First-principles data

| Formula | Symmetry | Case | Functional | Remark | Result | experiment |
|---|---|---|---|---|---|---|
| SnSi3Ge6 | Cm, No. 8 | under +3.38% shear between [010] and [100] | GFN1-xTB (tight binding) | - | ΔE vs. the undeformed cell 2.352 meV/atom; σ_shear 0.915 GPa | - |
| ZnIn4As4S | R3m, No. 160 | - | MS1 | doubtful: the gap is so narrow that the bands may be crossed or inverted | calculated minimum direct band gap 0.034 eV | - |
| Cd2Mg3S3Se2 | R3m, No. 160 | - | DFT (LDA) | without LO-TO splitting | highest phonon wavenumber at q = 0 (without LO–TO splitting) 370 cm-1 | - |
| BaSiF6 | Fm-3m | +4.5% biaxial strain in the (001) plane, other dimensions held | DFT (r2SCAN) | without LO-TO splitting | highest phonon wavenumber at q = 0 (without LO–TO splitting) 690 cm-1 | - |
| cadmium mercury zinc sulfide Cd2HgZnS4 | R3m, No. 160 | +3% [1-100] uniaxial strain, lateral dimensions fixed | hybrid DFT (HSE06) | - | calculated minimum direct band gap 1.476 eV; ΔE vs. the undeformed cell 6.152 meV/atom; uniaxial stress (tension positive) 2.673 GPa | - |
| TaNb5S6 | P-31m | +2% biaxial strain in the (0001) plane | r2SCAN+SOC | - | electronic DOS in a window of about ±0.4 eV centered on the Fermi energy 0.608 states/eV per atom; average in-plane stress (σxx + σyy)/2 (tensile > 0) 5.669 GPa | - |
| BiSbSTe2 | Cm | +2% uniaxial strain along [010], other dimensions held | rVV10 | without LO-TO splitting | highest phonon wavenumber at q = 0 (without LO–TO splitting) 196 cm-1 | - |
| PtRh2 | P-3m1 | - | HISS+SOC | - | electronic DOS in a window of about ±0.2 eV centered on the Fermi energy 0.940 states/eV per atom; avg. Fermi velocity vF 5.284 10⁵ m/s | - |
| indium lead bromide In2PbBr6 | R3, No. 146 | - | PET-OMat-S+D3(BJ) (machine-learned potential) | - | softest optical mode frequency at q = 0 (negative if unstable) 29.85 cm-1 | - |
| Ga2Al4P3As3 | P3m1 | - | GFN1-xTB (tight binding) | - | softest optical mode frequency at q = 0 (negative if unstable) 37.87 cm-1 | - |
| W2VC2Si | Amm2, No. 38 | - | DFT-PBEsol | - | electronic DOS in a window of about ±0.2 eV centered on the Fermi energy 0.511 states/eV per atom; Hill-averaged shear modulus GH 116.1 GPa; polycrystalline Young's modulus (Hill) 304.9 GPa; Drude plasma energy ħω_p averaged over directions 3.064 eV; direction-averaged ρλ 17.21 10⁻¹⁶ Ω m²; Poisson's ratio νH in the Hill approximation 0.313 | - |
| Ta-Nb-Mo-W compound Ta4Nb2Mo3W3 | I4/mmm, No. 139 | - | DFT (r2SCAN) | - | V/N 16.7 Å3/atom | - |
| Zr3S2Se4 | R3, No. 146 | ε_[0001] = +1%, uniaxial | rVV10 | - | softest optical mode frequency at q = 0 (negative if unstable) 59.18 cm-1 | - |
| ScPd2Ag | P4/mmm | - | rVV10 | - | heat of formation -0.67 eV/atom | - |
| sodium lithium oxide NaLiO2 | P-6m2, No. 187 | - | hybrid DFT (HSE06) | doubtful: the cell and its end members may not have kept one structure | energy relative to the composition-weighted average of LiO and NaO in their P-6m2 forms 193.1 meV/atom | - |
| Ag2HgSnS2Se2 | Fmm2, No. 42 | - | DFT (LDA) | - | softest optical mode frequency at q = 0 (negative if unstable) 19.04 cm-1 | - |
| manganese carbide Mn2C | Pnnm, No. 58 | - | DFT (r2SCAN) | - | magnetic moment per atom 1.77 μB per atom | - |
| TaPtSe3Te | Cm, No. 8 | biaxial ε∥ = -1.2%, (100) plane | rVV10 | - | ΔE vs. the undeformed cell 2.410 meV/atom; average in-plane stress (σxx + σyy)/2 (tensile > 0) -1.380 GPa | - |
| MgGa2Te4 | P-42m | - | DFT (r2SCAN) | - | lattice parameter a 5.993 Å; unit-cell edge length c 6.336 Å; mass density 4.920 g/cm³; average distance from each atom to its closest neighbor 2.674 Å | - |
| ruthenium monosilicide | Pnma, No. 62 | - | r2SCAN+SOC | - | electronic DOS in a window of about ±0.2 eV centered on the Fermi energy 0.646 states/eV per atom | - |
| tungsten germanide W3Ge | Pm-3n, No. 223 | - | DFT-PBEsol | - | V/N 15.1 Å3/atom | - |
| Pt-Ir-Cu-Al compound PtIr2CuAl4 | P4mm, No. 99 | - | DFT-PBEsol | - | incompressibility 200 GPa | - |
| pyrochlore Sc2Si2O7 | Fd-3m | - | DFT-PBEsol | - | static relative permittivity 23.7 | - |
| Ag2InAlS2Se2 | P1, No. 1 | - | DFT-PBEsol | - | calculated minimum direct band gap 0.710 eV | - |
| CsTlAg2Br3Cl | P1, No. 1 | - | DFT (LDA) | - | heat of formation -1.02 eV/atom | - |
| AuCuCl6 | R-3 | - | LAK | - | calculated band gap Eg 0.19 eV | - |
| chalcopyrite silver gallium telluride | - | - | hybrid DFT (HSE06) | - | calculated band gap Eg 1.18 eV | band gap 1.31 eV (chalcopyrite, 300 K, direct) |
| MgCu2O4 | Pmna | - | DFT (r2SCAN) | doubtful: two programs disagree under PBEsol | harmonic mean of the directional hole effective masses 1.586 m0 | - |
| yttrium oxytelluride | I4/mmm, No. 139 | ε_[100] = +1.6%, uniaxial | DFT (LDA) | - | calculated minimum direct band gap 2.059 eV | - |
| scandium thallium indium chloride ScTl2InCl6 | R3, No. 146 | ε_[1-100] = -3%, uniaxial | DFT-PBEsol | - | static relative permittivity 14.2 | - |
| HfSnSe4 | P-1 | - | r2SCAN+D3(BJ) | - | electronic DOS in a window of about ±0.4 eV centered on the Fermi energy 0.216 states/eV per atom; highest zone-center phonon frequency of the computed cell 236.6 cm-1 | - |
| Nb3Au | Pm-3n | +1% biaxial strain in the (110) plane | DFT-PBEsol | without LO-TO splitting | highest phonon wavenumber at q = 0 (without LO–TO splitting) 230 cm-1 | - |